Computed values

At the rev-vdW-DF2//r2SCAN+rVV10 level, bis(ethylcyclopentadienyl)ruthenium adsorbed on a full inhibitor layer of bis(dimethylamino)dimethylsilane (bound by SiMe2(NMe2)2 → SiC6H17N2* + ½ H2; 2.0 per nm²), less one molecule per cell, on clean (110) surface of molybdenum (1.54 nm² surface unit cell) (remark: not checked against measurements) shows a molecular E_ads, negative for exothermic adsorption of -1.87 eV.

At the r²SCAN level, TiSi2 (titanium disilicide) in No. 70 (C54-type structure, setting with b < a < c, [100] tensile loading, remaining stresses relaxed to zero) shows a minimum phonon frequency over q-points commensurate with a small supercell at a tensile strain of 10% (excluding acoustic modes at Γ, imaginary given as negative) of 2.98 THz.

At the r2SCAN-D4//PBE0-D3(BJ) level, the gas-phase reaction MoOI2 → MoI2 + O (remark: not checked against measurements) shows a molar enthalpy of reaction at 298 K of 651.3 kJ/mol.

According to r2SCAN+rVV10, CF4(ads) on a-InGaZnO4, OH site density 6.9 /nm² (adsorbed without dissociation, 0.86/nm²) (remark: one small patch, and a learned potential made the glass; the surface is metastable, as it has a lower form) has a net charge of the adsorbed species by Bader partitioning of -0.03 e and a vacuum-level change caused by the adsorbate of -0.04 eV.

At the PBE0-D3(BJ) level, the gas-phase reaction Al(CH3CH(CH2)CH3)2(Me-amd) → Al(CH3CH(CH2)CH2)(Me-amd) + CH3CH(CH3)CH3 (Me-amd: N,N'-dimethylacetamidinate) shows a TS imaginary mode frequency (absolute value) of 1318 1/cm, a TS C···H distance (bond cleavage) of 1.584 Å, a TS Al···C distance (bond cleavage) of 2.242 Å and a d(C–H) at the transition state for the incipient bond of 1.364 Å.

At the ωB97M-V//ωB97X-D3(BJ) level, the gas-phase dissociative ionization e⁻ + Ir(OMe) → Ir + OCH3⁺ (rearranged) + 2 e⁻ (remark: not checked against measurements) shows a 0 K thermochemical limit for the reaction of 9.96 eV.

At the PBEsol + a Boltzmann size-effect model level, cubic Laves phase Al2La in No. 227 (monocrystalline, zero surface specularity, mean over crystallographic orientations) (remark: not checked against measurements; its bulk resistivity comes from a calculation that missed its lab check) shows a thin-film resistivity at 295 K and 5 nm thickness of 65.6 micro-ohm cm, a thin-film resistivity at 295 K and 10 nm thickness of 57.5 micro-ohm cm, a thin-film resistivity at 295 K and 20 nm thickness of 53.5 micro-ohm cm and a thin-film resistivity at 295 K and 50 nm thickness of 51.3 micro-ohm cm.

According to ωB97M-V//ωB97X-D3(BJ), the gas-phase fragmentation of HfCl(NH2)2⁺ to Cl⁺ and neutral Hf(NH2)2 (remark: not checked against measurements; the spin-orbit correction may lower a closed shell slightly too much) has an energy change on dissociation at 0 K of 11.72 eV.